Computed values

SrPd5Bi2 (Immm), (001) face, 11.5 Å thick by r2SCAN meta-GGA → density of states within about 0.2 eV of the Fermi level 0.675 states/eV per atom
NiAg7 (Fm-3m), point defect Cd_Ag (next to 12 Ag), 1 in every 28 substituted by DFT (PBEsol) → density of states within about 0.4 eV of the Fermi level 0.367 states/eV per atom
Hf5S7Se3 (Cm), sheet, 1 layer by HISS → calculated band gap 2.07 eV
H2InCl5 (P1) by MACE-MPA-0+D3(BJ) (machine-learned potential) → volume 26.1 Å³ per atom
pilsenite (Bi4Te3) (R-3m), point defect Lu_Bi (3-fold site), 1 in every 16 substituted by r2SCAN meta-GGA → calculated gap between filled and empty levels 0.084 eV
Cs2CaCd2Te4 (C2/m), neutral point defect Cd_i, 36-atom host supercell, chemical potentials taken from the elemental phases by PET-MAD-S 1.6 (machine-learned potential) → formation energy 1.37 eV
CuIn2PSe2 (I-4m2), (100) face, 10.3 Å thick by DFT-LDA → electron affinity 4.74 eV
Cu2MoSe4 (I-42m), sheet, 3 layers by rVV10 → ionization energy 5.33 eV
Sr2Cu2CoO2S2 (I4/mmm), point defect Zn_Cu, 1 in every 8 substituted by HSE06 hybrid DFT (remark: doubtful: the cells may be in different spin or electronic states, so their differences needn't come from the stated change) → net spin moment of the cell 8.998 μB, largest spin moment on one atom 2.542 μB
Hf2TiS5Se, neutral point defect Se_S (site 2 of 5) in a sheet, 27-atom supercell by HSEsol → ionization energy 6.54 eV
NbNiSi2 (P4/nmm), neutral point defect Si_Nb, 32-atom supercell by rVV10 → density of states within about 0.4 eV of the Fermi level 0.565 states/eV per atom, spin polarisation near the Fermi level -4.08 %, largest spin moment on one atom 0.151 μB
GeO2 (germanium oxide), (001)-oriented slab, about 10 Å thick, with sulfur in place of the outermost oxygen by HISS → electron affinity 4.58 eV
LiFeO3 (P1), neutral point defect V_O (site 6 of 6), 30-atom host supercell, chemical potentials taken from the elemental phases by r2SCAN+rVV10 (remark: not the ground state; doubtful: it includes the strain energy of another functional's geometry) → formation energy 1.77 eV
Ca2RhAl3 (R-3m) by DFT-LDA → density of states within about 0.4 eV of the Fermi level 0.523 states/eV per atom
ordered Cd0.2Hg0.8S0.2Se0.8 (Imm2), (010) face, 8.6 Å thick by MS0 → ionization energy 5.50 eV
Sb3Se4, neutral Sb vacancy (site 1 of 2) in a sheet, 28-atom cell by DFT-LDA → density of states within about 0.4 eV of the Fermi level 0.179 states/eV per atom